{"compound": "4H-silicon carbide", "system": "La substitutional on C (La(C)), 4H structure, off-center La_C(h) with charge +3 at 1 × 10²⁰ cm⁻³, phonon scattering by carriers excluded, direction-averaged", "method": "r2SCAN + T-matrix and Boltzmann transport", "remark": "this method missed its lab check on dopants that give free carriers; the defect's scattering is probably a little low", "relative reduction in κ_ph (300 K) [%]": 77, "additional thermal resistivity at 300 K [m K/kW]": 7.6}